When tetragonal BeTe (space group P4_2/mnm) is calculated with DFT (PBEsol), the median optical transition energy is 5.101 eV. In experiments on Cs2S2O5 (phase not stated), the formation enthalpy is -1521 kJ/mol (298 K). We ran DFT (r2SCAN) on triclinic Cs2S2O5 (space group P1) and found that its heat of formation is -1.7 eV/atom.